Simulation summary

The (110) surface of tetragonal CdNiCoGe (space group P4mm, no. 99) (4.0 Å thin film) was studied in DFT (LDA), where its density of states within about 0.2 eV of the Fermi level equals 1.372 states/eV per atom.